Calculated properties

* KMo2O5 (C2/m): r²SCAN formation energy -2.05 eV/atom
* LiCu2P (P63/mmc): rev-vdW-DF2 formation energy -0.22 eV/atom
* Y2V2O7 (Fd-3m): r2SCAN+U formation energy -3.21 eV/atom
* RbHgF3 (P63cm): HSE formation energy -2.06 eV/atom
* FeVW4Se12 (Pm): r²SCAN formation energy -0.55 eV/atom
* RuIr4Pd2Hg3Ga6 (Pmmm): r²SCAN formation energy -0.38 eV/atom
* Sr2GeSi (Amm2): r2SCAN+rVV10 formation energy -0.65 eV/atom
* Ga2TaSbO8 (P2/c): r²SCAN formation energy -2.12 eV/atom
* LiRh2Al (Fm-3m): r²SCAN formation energy -0.69 eV/atom
* Ba3AlO3NH2 (Pnma): r2SCAN+rVV10 formation energy -2.13 eV/atom
* ZrAsSe (Immm): r²SCAN formation energy -1.28 eV/atom
* YSbI6 (R3): r2SCAN+rVV10 formation energy -0.99 eV/atom
* ThOs2P2 (P3_221): r2SCAN+rVV10 formation energy -0.90 eV/atom
* AgPb2Nb3O10 (Cm): HSEsol formation energy -2.18 eV/atom
* SrCa2N2 (Ibca): r2SCAN+U formation energy -0.84 eV/atom
* Al2Ge3O9 (P321): r²SCAN formation energy -2.33 eV/atom
* Ta2WCo2Au2 (I4/mmm): r²SCAN formation energy -0.03 eV/atom
* Ni4O2(OH)3F (P2/m): r2SCAN+U formation energy -1.31 eV/atom
* Mn3Al2Bi (P4/nmm): r²SCAN formation energy -0.12 eV/atom
* Y2CI2 (P-3m1): r2SCAN+rVV10 formation energy -1.21 eV/atom
* PbZnF6 (R-3): r2SCAN+rVV10 formation energy -2.32 eV/atom
* LaPaO4 (Fd-3m): r²SCAN formation energy -3.97 eV/atom
* Zr2InCSb (R3m): r²SCAN formation energy -0.67 eV/atom
* MgPd2Ga (Fm-3m): r²SCAN formation energy -0.71 eV/atom